Calculated properties

polar orthorhombic hafnium oxide (Pca2₁, No. 29), Ag interstitial defect by r2SCAN meta-GGA (remark: the guest may have taken a host atom's site; this charge state isn't settled) -> distance between Ag and its nearest neighbor O in the -2 charge state 2.36 Å
beta-gallium oxide (C2/m, No. 12), Ag substituting for Ga, on the 4i site with 6 O neighbours at a mean 2.00 Å by r2SCAN meta-GGA (remark: this charge state isn't settled) -> distance between Ag and its nearest neighbor O in the +2 charge state 1.99 Å, Ag off-site displacement, q = +2 0.07 Å, distance between Ag and its nearest neighbor O in the +1 charge state 1.99 Å, Ag off-site displacement, q = +1 0.06 Å, distance between Ag and its nearest neighbor O in the 0 charge state 2.08 Å, Ag off-site displacement, q = 0 0.03 Å
zirconia (P4₂/nmc, No. 137), Ag substituting for Zr by HSE06 hybrid DFT -> distance between Ag and its nearest neighbor O in the -2 charge state 2.14 Å, Ag off-site displacement, q = -2 0.16 Å, distance between Ag and its nearest neighbor O in the -3 charge state 2.35 Å, Ag off-site displacement, q = -3 0.00 Å